Simulation summary

crystal, case, theory, remark, "Ga 1s binding energy shift in the initial-state approximation, relative to the Ga mean in the pristine film [eV]", initial-state Ga 1s core-level shift (CLS) from the same atom's binding energy in the pristine structure [eV]
low-density a-InGaZnO4 (ρ = 5.53 g/cm³), "Ga atom (bonded to 4 O; 3.30 Å from the defect) at an O vacancy holding two H (charge 0; as two H on metals; the missing O was bonded to 1 In, 1 Ga and 1 Zn; nearest metals Zn at 2.6 Å, In at 2.6 Å, Ga at 2.7 Å, Zn at 2.9 Å and Zn at 3.2 Å)", r2SCAN, not checked against measurements; a learned potential made the glass; with the core hole its sign may differ, -0.16, -0.07